We ran PBEsol on HSE06 geometries on a defect pair of a nitrogen atom occupying a carbon lattice site and a magnesium atom occupying a silicon lattice site in 4H-SiC (4H polytype, charge 0, spin 1/2, on the hexagonal site of C and the quasi-cubic site of Si, about C1 symmetry, nucleus: Si with 4 C at 1.85 to 1.89 Å, 1.85 Å from the atom with the most spin) (remark: the isotropic part lacks core polarization) and found that its ²⁹Si Fermi contact term is 17.0 MHz and its anisotropic ²⁹Si hyperfine constant b (A∥ = a + 2b) is 0.36 MHz.

We ran PBEsol on HSE06 geometries on a bismuth-vacancy complex in Si-I (charge 0, spin 1/2, about Cs symmetry, nucleus: Si with 3 Si at 2.34 to 2.35 Å and 1 Bi at 2.71 Å, 4.57 Å from the atom with the most spin) (remark: the ground state is unsure; may be spin-contaminated; rough, as it's sensitive to the k-mesh; the isotropic part lacks core polarization) and found that its ²⁹Si Fermi contact term is 8.56 MHz and its anisotropic ²⁹Si hyperfine constant b (A∥ = a + 2b) is 3.24 MHz.

When Nb on Si's site in β-Si3N4 (space group P63/m) (charge -1, spin 1, about Cs symmetry, nucleus: Si with 4 N at 1.69 to 1.75 Å, 3.34 Å from the atom with the most spin, mean of 2 alike) is calculated with PBEsol on HSE06 geometries (remark: the isotropic part lacks core polarization), the ²⁹Si Fermi contact term is -22.6 MHz and the anisotropic ²⁹Si hyperfine constant b (A∥ = a + 2b) is -0.74 MHz.

We ran PBEsol on HSE06 geometries on a defect pair of an yttrium atom occupying a hafnium lattice site and a boron atom occupying a silicon lattice site in HfSiO4 (space group I41/amd) (charge -1, spin 1/2, about Cs symmetry, nucleus: Si with 4 O at 1.62 to 1.63 Å, 4.84 Å from the atom with the most spin) (remark: the isotropic part lacks core polarization) and found that its ²⁹Si Fermi contact term is 1.45 MHz and its anisotropic ²⁹Si hyperfine constant b (A∥ = a + 2b) is -0.31 MHz.